Task: estimate the DFT (r2SCAN) result for Lu4Te5 [P6_3/mmc].
Answer: elongation of the equilibrium morphology 1, percentage area of the main crystallographic form in the equilibrium habit 89 % and {001} Wulff area fraction 89 %